{"formula": "LiCdInS2", "sg": "R3m", "xc": "DFT-r2SCAN", "mean atomic volume [A^3/atom]": 22}